Simulation summary

NiSeO4 in Cmcm, orthorhombic | Meep, on r2SCAN+U with the gap of HSE06 | wire-grid polarizer extinction ratio at 193 nm: 17.8 dB | optical transmission through the wire-grid polarizer (WGP) at 193 nm: 40 %